Simulation summary

Bi3SbTe3 (space group P21/m, #11) by HSE06 → average distance from the Te site to its first coordination shell 3.186 Å